DFT results

Crystal & Symmetry & System & Method & Remark & Formation energy with Fermi level in mid gap [eV] \\
\hline
CaY2S4 & Pnma, #62 & antisite Y on the Ca sublattice (YCa), in the growth that favours it most & r2SCAN with HSE06 band edges & further charges may be stable & -1.23 \\
BaGa4O7 & Pmn2_1, #31 & H interstitial (H_i), in the growth that favours it most & r2SCAN with HSE06 band edges & - & -0.17 \\
SrAu2S2 & I41/amd & interstitial S, in the growth that favours it most & r2SCAN+rVV10 with HSE06 band edges & further charges may be stable & 1.27 \\
CaCuSb & P6_3/mmc, #194 & native Sb interstitial (Sb_i), in the growth that favours it most & r2SCAN with HSE06 band edges & further charges may be stable & 1.90 \\
BiGaTe & Cm, #8 & H interstitial (H_i), in the growth that favours it most & r2SCAN+rVV10 with HSE06 band edges & - & 1.50 \\
sellaite (MgF2) & - & S-on-F substitution (SF), in the growth that favours it most & r2SCAN with HSE06 band edges & further charges may be stable & 3.15 \\
LaZnPO & P4/nmm, #129 & Zn vacancy (VZn), in the growth that favours it most & r2SCAN with HSE06 band edges & further charges may be stable & 0.70 \\
BaSi6ON8 & Imm2, #44 & antisite O on the N sublattice (ON), site 4c at 0.23 0 0.44, in the growth that favours it most & r2SCAN with HSE06 band edges & - & 0.14 \\
Mg3BiN & Pm-3m & Li on Mg's site, in the growth that favours it most & r2SCAN with HSE06 band edges & - & 0.55 \\
K4ZnAs2 & R-3m, #166 & Ba-on-K substitution (BaK), site 6c at 0 0 0.21, in the growth that favours it most & r2SCAN+rVV10 with HSE06 band edges & - & -0.01 \\
CaSeO4 & I41/a & Cl on O's site, in equilibrium with the phases into which the crystal would decompose & r2SCAN with HSE06 band edges & - & 3.42 \\
1T-PtS2 & - & Pt vacancy (VPt), in the growth that favours it most & r2SCAN+rVV10 with HSE06 band edges & further charges may be stable & 2.87 \\
YOF & P2_1/c, #14 & C-on-O substitution (CO), in the growth that favours it most & r2SCAN with HSE06 band edges & further charges may be stable & 4.01 \\
Ba2CaWO6 & I4/m, #87 & Tm-on-Ca substitution (TmCa), in the growth that favours it most & r2SCAN with HSE06 band edges & further charges may be stable & -1.79 \\
TiSnO3 & P2_1/m, #11 & antisite Sn on the Ti sublattice (SnTi), in the growth that favours it most & r2SCAN+rVV10 with HSE06 band edges & further charges may be stable & 0.68 \\
KNbS2 & P6_3/mmc, #194 & Cl-on-S substitution (ClS), in the growth that favours it most & r2SCAN with HSE06 band edges & - & 2.75 \\
pyrochlore Y2Ge2O7 & Fd-3m, #227 & Ge vacancy (VGe), in the growth that favours it most & r2SCAN with HSE06 band edges & - & 6.45 \\
tetradymite-type Bi2TeSe2 & - & Te vacancy (VTe), in the growth that favours it most & r2SCAN+rVV10 with HSE06 band edges & - & 1.08 \\
α-Al2O3 & - & Y-on-Al substitution (YAl), in the growth that favours it most & r2SCAN with HSE06 band edges & - & 2.97 \\
Cu2CdSiSe2S2 & C2, #5 & Se vacancy (VSe), in the growth that favours it most & r2SCAN with HSE06 band edges & - & 1.87 \\
Rb2WO4 & C2/m, #12 & O vacancy (VO), site 4i at 0.17 0 0.63, in the growth that favours it most & r2SCAN with HSE06 band edges & - & 1.15 \\
TiSnO4 & I41md & Ti on Sn's site, in the growth that favours it most & r2SCAN with HSE06 band edges & further charges may be stable & -0.09 \\
MgHgSi2P4 & I-4, #82 & As-on-Si substitution (AsSi), site 2d at 0 0.5 0.75, in the growth that favours it most & r2SCAN with HSE06 band edges & - & 1.28 \\
BaCu6Ge2S8 & Pbcm & Sb on Ge's site, site 4c at 0.01 0.25 0, in the growth that favours it most & r2SCAN with HSE06 band edges & - & 1.13 \\